Computed values

With scalar-relativistic r2SCAN, we obtain for the isolated neutral Mg–Y diatomic system (energetically most favorable electronic state identified) a highest occupied orbital eigenvalue εH at 1.1 Å of -3.27 eV, a highest occupied orbital eigenvalue εH at 1.2 Å of -3.43 eV, a highest occupied orbital eigenvalue εH at 1.3 Å of -3.10 eV, a highest occupied orbital eigenvalue εH at 1.4 Å of -2.91 eV, a highest occupied orbital eigenvalue εH at 1.5 Å of -2.79 eV and a highest occupied orbital eigenvalue εH at 1.6 Å of -2.70 eV. With scalar-relativistic r2SCAN, we obtain for an isolated pair of neutral Sr and Re atoms (lowest electronic state found) a highest occupied orbital eigenvalue εH at 2.4 Å of -3.01 eV and a highest occupied orbital eigenvalue εH at 2.6 Å of -2.62 eV. With scalar-relativistic r2SCAN, we obtain for the isolated neutral Sb–Tl diatomic system (energetically most favorable electronic state identified) a highest occupied orbital eigenvalue εH at 0.9 Å of -1.96 eV, a highest occupied orbital eigenvalue εH at 1 Å of -3.14 eV, a highest occupied orbital eigenvalue εH at 1.1 Å of -5.72 eV, a highest occupied orbital eigenvalue εH at 1.2 Å of -7.00 eV, a highest occupied orbital eigenvalue εH at 1.3 Å of -6.56 eV and a highest occupied orbital eigenvalue εH at 1.4 Å of -6.26 eV. Calculations on an isolated pair of neutral H and Si atoms (lowest electronic state found) with scalar-relativistic r2SCAN yield a highest occupied orbital eigenvalue εH at 0.6 Å of -5.17 eV, a highest occupied orbital eigenvalue εH at 0.7 Å of -4.98 eV, a highest occupied orbital eigenvalue εH at 0.8 Å of -4.89 eV, a highest occupied orbital eigenvalue εH at 0.9 Å of -4.83 eV, a highest occupied orbital eigenvalue εH at 1 Å of -4.80 eV and a highest occupied orbital eigenvalue εH at 1.1 Å of -4.79 eV. With scalar-relativistic r2SCAN, we obtain for the isolated neutral Be–Tl diatomic system (energetically most favorable electronic state identified) a highest occupied orbital eigenvalue εH at 1 Å of -5.34 eV, a highest occupied orbital eigenvalue εH at 1.1 Å of -5.29 eV, a highest occupied orbital eigenvalue εH at 1.2 Å of -5.22 eV, a highest occupied orbital eigenvalue εH at 1.3 Å of -5.13 eV, a highest occupied orbital eigenvalue εH at 1.4 Å of -5.03 eV and a highest occupied orbital eigenvalue εH at 1.5 Å of -4.91 eV. Calculations on the isolated neutral Se–Cs diatomic system (energetically most favorable electronic state identified) with scalar-relativistic r2SCAN yield a highest occupied orbital eigenvalue εH at 0.3 Å of -3.55 eV, a highest occupied orbital eigenvalue εH at 0.35 Å of -2.40 eV, a highest occupied orbital eigenvalue εH at 0.4 Å of -3.72 eV, a highest occupied orbital eigenvalue εH at 0.45 Å of -3.04 eV, a highest occupied orbital eigenvalue εH at 0.5 Å of -3.51 eV and a highest occupied orbital eigenvalue εH at 0.6 Å of -4.26 eV. Calculations on the isolated neutral Sb–La diatomic system (energetically most favorable electronic state identified) with scalar-relativistic r2SCAN yield a highest occupied orbital eigenvalue εH at 0.35 Å of -3.40 eV, a highest occupied orbital eigenvalue εH at 0.4 Å of -3.53 eV, a highest occupied orbital eigenvalue εH at 0.45 Å of -4.34 eV, a highest occupied orbital eigenvalue εH at 0.5 Å of -6.66 eV, a highest occupied orbital eigenvalue εH at 0.6 Å of -4.63 eV and a highest occupied orbital eigenvalue εH at 0.7 Å of -5.19 eV. With scalar-relativistic r2SCAN, we obtain for the isolated neutral B–Fe diatomic system (energetically most favorable electronic state identified) a highest occupied orbital eigenvalue εH at 1.4 Å of -4.69 eV and a highest occupied orbital eigenvalue εH at 1.5 Å of -4.81 eV. Calculations on an isolated pair of neutral Re and Hg atoms (lowest electronic state found) with scalar-relativistic r2SCAN yield a highest occupied orbital eigenvalue εH at 1 Å of -4.91 eV, a highest occupied orbital eigenvalue εH at 1.1 Å of -5.11 eV, a highest occupied orbital eigenvalue εH at 1.2 Å of -5.27 eV, a highest occupied orbital eigenvalue εH at 1.3 Å of -4.97 eV, a highest occupied orbital eigenvalue εH at 1.4 Å of -4.50 eV and a highest occupied orbital eigenvalue εH at 1.5 Å of -4.42 eV. Calculations on the isolated neutral F–Sc diatomic system (energetically most favorable electronic state identified) with scalar-relativistic r2SCAN yield a highest occupied orbital eigenvalue εH at 0.9 Å of -2.29 eV, a highest occupied orbital eigenvalue εH at 1 Å of -1.93 eV, a highest occupied orbital eigenvalue εH at 1.1 Å of -3.55 eV, a highest occupied orbital eigenvalue εH at 1.2 Å of -3.66 eV, a highest occupied orbital eigenvalue εH at 1.3 Å of -3.80 eV and a highest occupied orbital eigenvalue εH at 1.4 Å of -3.93 eV. With scalar-relativistic r2SCAN, we obtain for the isolated neutral Ba–Pb diatomic system (energetically most favorable electronic state identified) a highest occupied orbital eigenvalue εH at 0.4 Å of -5.38 eV, a highest occupied orbital eigenvalue εH at 0.45 Å of -4.41 eV, a highest occupied orbital eigenvalue εH at 0.5 Å of -4.43 eV, a highest occupied orbital eigenvalue εH at 0.6 Å of -5.01 eV, a highest occupied orbital eigenvalue εH at 0.7 Å of -2.68 eV and a highest occupied orbital eigenvalue εH at 0.8 Å of -3.43 eV. With scalar-relativistic r2SCAN, we obtain for the isolated neutral Cr–La diatomic system (energetically most favorable electronic state identified) a highest occupied orbital eigenvalue εH at 1.3 Å of -3.16 eV, a highest occupied orbital eigenvalue εH at 1.4 Å of -2.61 eV, a highest occupied orbital eigenvalue εH at 1.5 Å of -2.26 eV, a highest occupied orbital eigenvalue εH at 1.6 Å of -2.03 eV, a highest occupied orbital eigenvalue εH at 1.8 Å of -3.04 eV and a highest occupied orbital eigenvalue εH at 2 Å of -3.42 eV.